First-principles data

rev-vdW-DF2 on r²SCAN+rVV10 geometries gives the reaction Te-O + H2O → Te-OH + H-O of one molecule with one Te-O bond in TeO2 in the amorphous state (at one 2.13 Å bond picked for a low transition state, with the attacked Te bonded to 4 O, and the leaving O to 2 Te at an angle of 112° to the bond) (remark: barely checked against measurements; a learned potential made the glass; other bonds change too; probably about 0.2 eV too low, to judge by coupled cluster on molecules; includes the molecule's move from another atom, where it may react more easily; a higher saddle may lie on the way) an E_act with respect to the molecule's most favorable state next to the bond of 0.46 eV.
DD-RSH-CAM predicts that interstitial Ar in γ-InSe (space group R3m) (remark: a lower state may be missing; a further charge may be stable; this method missed its lab check) has a sole stable charge state of 0.00 e.